DFT results

| Crystal | Symmetry | Case | Theory | Remark | Result |
|---|---|---|---|---|---|
| Rh(CO)⁻ + NO channel of dissociative attachment to Rh(CO)(NO) in the gas phase | - | - | B2GP-PLYP-D3(BJ)//ωB97X-D3(BJ) | not checked against measurements | thermodynamic energy threshold E_thr at 0 K 1.20 eV |
| β-Si3N4(0001) with 6.0 NH2 and 6.0 NH per nm² | - | F atom (in F5W; bonded to W; F-W 1.92 Å) of the adsorbed product of the step N-H* + WF6 → N-WF5* + HF, coverage 0.67 per nm² | r2SCAN ΔSCF on r2SCAN+rVV10 geometries | not checked against measurements; the product may have lower forms | initial-state component of the F 1s binding energy shift with respect to F bound to W in gaseous WF6 -4.98 eV |
| gaseous TaHCl4 | - | name: tetrachlorohydridotantalum | ωB97M-V//ωB97X-D3(BJ) | - | Cl(3p) character of the hole left by vertical ionisation 63 %; H(1s) character of the hole left by vertical ionisation 22 %; Ta(5d) character of the hole left by vertical ionisation 11 %; r_rms (ionized orbital, vertical ionization) 2.2 Å |
| aqueous [Co(HO2)(H2O2)(O2)(H2O)3] | - | octahedral, quintet, ligand bound by 2 O and 1 OH, protonated at O ×2 and coordinated O; ligand, in any protonation state: peroxide | B3LYP-D4/C-PCM with no outer waters | a ligand is largely a radical, so the oxidation state is only formal | length of the shortest bond between Co and the ligand's O 1.982 Å; longest bond length from Co to the ligand's O 2.069 Å; bond length from Co to the ligand's OH 2.310 Å; distance from Co to the nearest coordinated water oxygen 2.126 Å; longest Co–O(H2O) bond 2.176 Å |
| wurtzite-structure AlN with 8.33% of its cation sites occupied by Ga | - | cell relaxed to zero stress, single Al44Ga4N48 SQS, lowest-energy polarization inversion path found with no imposed uniformity, 48 f.u. | GGA-PBEsol | not checked against measurements | transition-state energy for polarization switching, relative to the initial polar state 92.0 meV per formula unit |
| amorphous phase of SiO2 | - | one He atom, site of lowest insertion energy in one supercell, nearest atom of the unperturbed glass 3.07 Å from its center, tightest contact He–O 3.07 Å | rev-vdW-DF2 on r2SCAN+rVV10 geometries | not checked against measurements; a learned potential made the glass | solution energy E_sol (gas-phase reference, negative = bound) -0.05 eV |
| decomposition of CHNH* to CNH* and H* on the Sc/Si-terminated (010) surface of ScSi indexed with c < a < b | - | - | rev-vdW-DF2 | - | stretched C-H bond length in the TS geometry (bond breaking) 1.69 Å; transition-state imaginary-mode wavenumber with immobile slab atoms, sign dropped 788 cm-1; Q_ads^TS (Bader, net) -2.19 e; ZPE correction to E_a,fwd -0.14 eV |
| interstitial hydrogen near the 4H-SiC(1-100)/SiO2 interface | - | 2.0 Å into the 4H-SiC from interface 1, bonded to 1 C + 1 Si at charge +1, bonded to 1 C at charge -1 | HISS | one site in one model; the same calculation in HSE06 missed its lab check | effective correlation energy U (negative for negative-U behavior), charge state 0 -0.33 eV |
| the third transition state in the aqueous cleavage of the Ge-O bond of Ge(OH)2F-OSiH3 (a cluster model of SiGe's oxide) by H3PO4 | - | 3 further explicit waters, etchant at 1 mol/L, associative path; at this point: Ge-O breaks | ωB97M-V/SMD//B3LYP-D4 | - | Ge–O(leaving group) Wiberg bond index 0.12; IAO partial charge of the central Ge 1.84 e; IAO atomic charge on the departing O atom -0.89 e |
| TiCl2 on N/Ti-terminated TiN(100) | - | - | RPBE//rev-vdW-DF2 | the same calculation in rev-vdW-DF2 missed its lab check | formation energy relative to Ti(s), HCl(g) and H2(g) -2.83 eV |
| [SnF3(H2O)3]⁺(aq) + F⁻(aq) ⇌ [SnF4(H2O)2](aq) + H2O | - | - | r2SCAN-D4/SMD//B3LYP-D4 with no outer waters | the same calculation in ωB97M-V/SMD missed its lab check; the method's mean absolute error on like measurements is 8.8 log units | log10 of the complex formation constant at 25 °C 25.5 |
| the gas-phase ion-pair formation e⁻ + Ru(CO)(CNMe) → Ru(CNMe)⁻ + CO⁺ + e⁻ | - | CNMe: methyl isocyanide | r2SCAN-D4//ωB97X-D3(BJ) | not checked against measurements; a ground state's spin is unsure | thermodynamic energy threshold E_thr at 0 K 15.13 eV |
| slab model of the orthorhombic Pca21 Hf0.5Zr0.5O2 (111) surface (free-standing, 2 cation layers) | - | P along c, Hf and Zr ordered on alternate planes, 1×2 in-plane supercell, transfer of 1 O²⁻ per 91 Å² from the negative side to the positive side | HSE06 on r2SCAN+rVV10 geometries | not checked against measurements; it may have no barrier to the lower form; only metastable | surface energy per unit area (mean of both faces) 1.4 J m-2; excess energy over the monoclinic bulk crystal (space group P21/c) 1066.3 meV per cation; per-pair energy of adding charges to the surfaces of the bare film (negative means energetically favourable) 2.561 eV; electron potential energy in vacuum outside the positive polar surface minus that outside the negative one 0.45 eV; shift in bulk-based ionization potential from the bare-slab value (averaged over both surfaces) -0.08 eV |
| amorphous HfO2 surface bearing 6.7 OH groups per nm² | - | full inhibitor layer of trimethoxy(phenyl)silane (bound by SiPh(OMe)3 + H* → SiC8H11O2* + CH4O), surface cell area 1.19 nm², 2.5 molecules nm⁻² | r2SCAN+rVV10 | this method missed its lab check on layers' densities and losses; one patch of a glass that a learned potential made; sensitive to the site | mean ΔE_r per molecule -0.93 eV; reaction energy of putting back the most weakly held molecule -0.77 eV |
| structural model 3 of SiO2 on (001)-oriented Si | - | O atom (bonded to 2 Si at 1.64 to 1.65 Å with an angle of 141°; 0.4 Å into the Si from the interface) in a stack | HSE06 ΔSCF | atoms' shifts narrowly missed their lab check; one small model of the interface; includes this model's interface dipole | oxygen 1s binding energy minus its average over the interior of the amorphous SiO2 layer -1.39 eV |
| CaHfO3 perovskite | - | epitaxial (001) film, -2% in-plane biaxial strain, P21/m symmetry, axes a_pc ≤ b_pc | GGA-PBEsol | not checked against measurements | lattice parameter a 3.895 Å; unit cell parameter b 3.895 Å; cell parameter along the c axis 4.030 Å; unit-cell volume per formula unit (V/Z) 61.10 Å^3; average M–X–M angle between connected octahedra 144.7 deg; maximum lattice angle deviation from 90° 1.9 deg |
| O vacancy near the interface in HfO2/SiO2/Si(001) | - | in amorphous SiO2, 0.1 Å from interface 1 with the upper Si(001) face, site coordinated by 2 Si | HISS | one site in one model; shallow levels aren't counted | charge state of lowest formation energy over the whole Si band gap 0.00 e |
| dissociation step *I2 → 2 *I on the (111) facet of Al3Sc terminated by both Al and Sc | - | - | harmonic transition-state theory on rev-vdW-DF2 | this method missed its lab check on barriers; no saddle, as the path falls straight to the products; a reactant or product has no intact minimum | base-10 logarithm of the per-site reverse rate constant in s⁻¹ at 300 °C and unit coverages -6.8 |
| gas-phase conversion of SiH2Cl2 to SiHCl2SiCl3 via silylation by Si2Cl6 with release of SiHCl3 | - | - | CCSD(T)//ωB97X-D3(BJ) | not checked against measurements | ΔH‡(298 K) relative to separated reactants on the singlet surface 286.0 kJ mol⁻¹ |
| wurtzite BeO | - | Zr-on-Be substitution (Zr_Be), chemical potentials referenced to the elemental phases | HSE06 | a hybrid suits this metal reservoir poorly; not checked against measurements | ΔE_f(q = -2) with the Fermi energy at the VBM 23.54 eV; ΔE_f(q = -4) with the Fermi energy at the VBM 40.85 eV |
| clean (110) facet of W | - | reaction MoCl5 → MoCl4* + Cl* at a full inhibitor layer of acetylacetone (enol) (bound by Hacac → C5H7O2* + ½ H2; 2.7 per nm²), less one molecule per cell,, simulation cell cross-section 1.48 nm² | rev-vdW-DF2//r2SCAN+rVV10 | not checked against measurements; from a constrained structure, not a true saddle; its electronic state is in doubt; other bonds change too | TS energy relative to separated reactants -5.82 eV; activation energy from the adsorbed state 0.32 eV; shift of the transition-state energy by the inhibitor, inhibited less uninhibited surface, each at its best site 0.32 eV |
| gas-phase dissociative ionization e⁻ + ZrCl(OEt) → Zr(OEt) + Cl⁺ + 2 e⁻ | - | - | CCSD(T)//ωB97X-D3(BJ) | not checked against measurements; a ground state's spin is unsure | thermodynamic energy threshold E_thr at 0 K 17.88 eV |
| electron-impact ion-pair formation from gas-phase LaCl3(OH2) giving LaCl2(OH2)⁺ and Cl⁻ | - | - | PBE0-D3(BJ)//ωB97X-D3(BJ) | not checked against measurements | thermodynamic energy threshold E_thr at 0 K 7.22 eV |
| intermetallic LiRuIn2 | Fm-3m, no. 225 | - | LAK | not checked against measurements | S_F, summed over both spins 30.9 Å⁻²; average Fermi velocity 7.51 ×10⁵ m/s; Fermi-level DOS per atom 0.476 states/(eV atom) |